Calculations on LaCoAs₂ [P4/nmm, No. 129] with r²SCAN yield a volume of 20.3 Å³/atom. With r²SCAN, we obtain for Sr₂IrZn₂ [C2/m, No. 12] a volume of 26.2 Å³/atom. Calculations on Sc₂Ru₅GaB₂ [P4/mbm, No. 127] with r²SCAN yield a volume of 13.1 Å³/atom. Calculations on La₃MnPt₈ [R3m, No. 160] with r²SCAN yield a volume of 19.3 Å³/atom. With r2SCAN+rVV10, we obtain for ScNpBr₆ [C2/m, No. 12] a volume of 32.4 Å³/atom. Calculations on RaLaCoIrO6 [P1] with r2SCAN+U yield a volume of 13.1 Å³/atom. With r2SCAN+rVV10, we obtain for K₄AuBr₃ [Cmmm, No. 65] a volume of 35.2 Å³/atom. Calculations on Na₂PuZrTe₄ [P2/m, No. 10] with r2SCAN+rVV10 yield a volume of 30.1 Å³/atom.